[transition-state theory on rev-vdW-DF2 on r²SCAN+rVV10 geometries] one Ne atom on free-standing monolayer h-BN with a ten-atom hole (two fused rings) whose 8 rim atoms each carry one H, the relaxed defect's two sides differ, and one is called the upper (remark: not checked against measurements; rough, by a factor of ten or more; no tunnelling): base-10 logarithm of the membrane-crossing rate per opening in s⁻¹ from the gas phase at 1 bar and 25 °C = 5.7, base-10 logarithm of the membrane-crossing rate per opening in s⁻¹ from the gas phase at 1 bar and 400 °C = 6.3
[transition-state theory on rev-vdW-DF2 on r²SCAN+rVV10 geometries] one molecule of N₂ on a suspended monolayer h-BN membrane lacking one nitrogen atom and the three atoms bonded to it (all 6 pore-rim atoms replaced by oxygen) (remark: not checked against measurements; rough, by a factor of ten or more; no tunnelling): base-10 logarithm of the membrane-crossing rate per opening in s⁻¹ from the gas phase at 1 bar and 25 °C = -10.8, base-10 logarithm of the membrane-crossing rate per opening in s⁻¹ from the gas phase at 1 bar and 400 °C = -2.0
[transition-state theory on HSE06-D3(BJ) on r²SCAN+rVV10 geometries] one NH3 molecule on free-standing graphene with a six-atom hole (one ring) whose 6 rim atoms each carry one H (remark: not checked against measurements; rough, by a factor of ten or more; no tunnelling): base-10 logarithm of the membrane-crossing rate per opening in s⁻¹ from the gas phase at 1 bar and 25 °C = -28.7, base-10 logarithm of the membrane-crossing rate per opening in s⁻¹ from the gas phase at 1 bar and 400 °C = -10.2
[transition-state theory on HSE06-D3(BJ) on r²SCAN+rVV10 geometries] one He atom on free-standing graphene with a six-atom hole (one ring) (remark: not checked against measurements; rough, by a factor of ten or more; no tunnelling): base-10 logarithm of the membrane-crossing rate per opening in s⁻¹ from the gas phase at 1 bar and 25 °C = 6.3, base-10 logarithm of the membrane-crossing rate per opening in s⁻¹ from the gas phase at 1 bar and 400 °C = 7.1
[transition-state theory on RPBE-D3(0) on r²SCAN+rVV10 geometries] one Ne atom on free-standing monolayer 1T-HfS2 with one S vacancy in the upper face (remark: not checked against measurements; rough, by a factor of ten or more; no tunnelling): base-10 logarithm of the membrane-crossing rate per opening in s⁻¹ from the gas phase at 1 bar and 25 °C = -59.2, base-10 logarithm of the membrane-crossing rate per opening in s⁻¹ from the gas phase at 1 bar and 400 °C = -22.8
[transition-state theory on rev-vdW-DF2 on r²SCAN+rVV10 geometries] one He atom on free-standing monolayer 1H-MoS2 with one Mo vacancy (remark: not checked against measurements; rough, by a factor of ten or more; no tunnelling): base-10 logarithm of the membrane-crossing rate per opening in s⁻¹ from the gas phase at 1 bar and 25 °C = -17.1, base-10 logarithm of the membrane-crossing rate per opening in s⁻¹ from the gas phase at 1 bar and 400 °C = -3.8
[transition-state theory on rev-vdW-DF2 on r²SCAN+rVV10 geometries] one Ar atom on free-standing monolayer h-BN with a four-atom hole (one N and its three neighbours) whose 6 rim atoms each carry one H (remark: not checked against measurements; rough, by a factor of ten or more; no tunnelling): base-10 logarithm of the membrane-crossing rate per opening in s⁻¹ from the gas phase at 1 bar and 25 °C = -22.6, base-10 logarithm of the membrane-crossing rate per opening in s⁻¹ from the gas phase at 1 bar and 400 °C = -6.7
[transition-state theory on HSE06-D3(BJ) on r²SCAN+rVV10 geometries] single Ar atom on freestanding graphene with one N-substituted nanopore (six-carbon ring removed, all 6 rim C atoms replaced) (remark: not checked against measurements; rough, by a factor of ten or more; no tunnelling): base-10 logarithm of the membrane-crossing rate per opening in s⁻¹ from the gas phase at 1 bar and 25 °C = -5.5, base-10 logarithm of the membrane-crossing rate per opening in s⁻¹ from the gas phase at 1 bar and 400 °C = 1.0
[transition-state theory on HSE06-D3(BJ) on r²SCAN+rVV10 geometries] isolated Ne atom on free-standing pristine single-layer 1H-WSe₂ (remark: not checked against measurements; rough, by a factor of ten or more; no tunnelling): base-10 logarithm of the membrane-crossing rate per opening in s⁻¹ from the gas phase at 1 bar and 25 °C = -128.9, base-10 logarithm of the membrane-crossing rate per opening in s⁻¹ from the gas phase at 1 bar and 400 °C = -53.8
[transition-state theory on HSE06-D3(BJ) on r²SCAN+rVV10 geometries] single Br atom on freestanding 1L h-BN with one V_B defect (remark: not checked against measurements; the atom probably desorbs more easily than it passes; rough, by a factor of ten or more; no tunnelling): decimal logarithm of the 25 °C crossing rate in s⁻¹ over the through-sheet barrier from the as-landed state = -31.4, decimal logarithm of the 400 °C crossing rate in s⁻¹ over the through-sheet barrier from the as-landed state = -7.2
[transition-state theory on HSE06-D3(BJ) on r²SCAN+rVV10 geometries] one He atom on free-standing monolayer 1H-WS2 with two S vacancies, one in each face and as close as they can be (remark: not checked against measurements; bonds of the sheet break open; rough, by a factor of ten or more; no tunnelling): base-10 logarithm of the membrane-crossing rate per opening in s⁻¹ from the gas phase at 1 bar and 25 °C = -74.5, base-10 logarithm of the membrane-crossing rate per opening in s⁻¹ from the gas phase at 1 bar and 400 °C = -29.3
[transition-state theory on HSE06-D3(BJ) on r²SCAN+rVV10 geometries] one Ne atom on free-standing monolayer 1H-WS2 with one S vacancy in the upper face (remark: not checked against measurements; rough, by a factor of ten or more; no tunnelling): base-10 logarithm of the membrane-crossing rate per opening in s⁻¹ from the gas phase at 1 bar and 25 °C = -155.3, base-10 logarithm of the membrane-crossing rate per opening in s⁻¹ from the gas phase at 1 bar and 400 °C = -65.5
[transition-state theory on rev-vdW-DF2 on r²SCAN+rVV10 geometries] one Kr atom on free-standing graphene with a six-atom hole (one ring) (remark: not checked against measurements; rough, by a factor of ten or more; no tunnelling): base-10 logarithm of the membrane-crossing rate per opening in s⁻¹ from the gas phase at 1 bar and 25 °C = -2.1, base-10 logarithm of the membrane-crossing rate per opening in s⁻¹ from the gas phase at 1 bar and 400 °C = 2.5
[transition-state theory on RPBE-D3(0) on r²SCAN+rVV10 geometries] lone NO molecule on a substrate-free, pristine SiO₂ sheet with the hexagonal bilayer structure (remark: not checked against measurements; rough, by a factor of ten or more; no tunnelling): base-10 logarithm of the membrane-crossing rate per opening in s⁻¹ from the gas phase at 1 bar and 25 °C = -7.9, base-10 logarithm of the membrane-crossing rate per opening in s⁻¹ from the gas phase at 1 bar and 400 °C = -0.7
[transition-state theory on r²SCAN+rVV10] one F atom on free-standing monolayer 1H-MoS2 with O in place of one S of the upper face (remark: not checked against measurements; the atom probably desorbs more easily than it passes; rough, by a factor of ten or more; no tunnelling): log10 of the rate of crossing the barrier through the sheet in s⁻¹ (from where it lands from above, 25 °C) = -40.8, log10 of the prefactor for crossing the barrier through the sheet in s⁻¹ (from where it lands from above, 25 °C) = 11.9, log10 of the rate of crossing the barrier through the sheet in s⁻¹ (from where it lands from above, 400 °C) = -11.4, log10 of the prefactor for crossing the barrier through the sheet in s⁻¹ (from where it lands from above, 400 °C) = 12.0
[transition-state theory on rev-vdW-DF2] isolated Ne atom on free-standing pristine single-layer 1H-TaS₂ (remark: not checked against measurements; rough, by a factor of ten or more; no tunnelling): base-10 logarithm of the membrane-crossing rate per opening in s⁻¹ from the gas phase at 1 bar and 25 °C = -86.5, log10 of the permeation rate prefactor (s⁻¹ per pore, from the gas phase at 1 bar, 25 °C) = 5.4, base-10 logarithm of the membrane-crossing rate per opening in s⁻¹ from the gas phase at 1 bar and 400 °C = -35.0, log10 of the permeation rate prefactor (s⁻¹ per pore, from the gas phase at 1 bar, 400 °C) = 5.7